First-principles data

* Ta5S8 (C2/m): GGA-PBEsol heat of formation -1.1 eV atom⁻¹
* ScCr2AlS6 (No. 146), neutral vacancy on the chromium sublattice (site 2 of 2), supercell size: 30 atoms: GGA-PBEsol theoretical largest gap near EF 0.347 eV, theoretical HOMO-LUMO gap 0.000 eV
* Pt3In (No. 194): HISS DOS within ~0.4 eV of EF 0.548 states/eV per atom
* InAl2NAs2 (No. 8), (0 1 0)-oriented surface, 7.5 Å thick film: PET-MAD-S 1.6 (machine-learned potential) surface energy per unit area 0.6 J m-2
* ScZrBi (No. 139), tantalum at the zirconium position, 1 out of 10: PET-MAD-S 1.6 (machine-learned potential) ΔE_sub 0.9 eV
* PbSnSTe (No. 11), (1 1 0)-oriented surface, 11.0 Å thick film: r²SCAN electron affinity (EA) 3.4 eV
* ThCr2Si2-type SrCo2Si2 (No. 139): r²SCAN heat of formation -0.5 eV atom⁻¹
* IrPt7 (Fm-3m), neutral Pt-on-Ir antisite, 32-atom cell: r²SCAN average displacement of first-nearest-neighbor atoms away from the defect site 0.022 angstrom, maximum host-atom displacement Δr_max 0.022 angstrom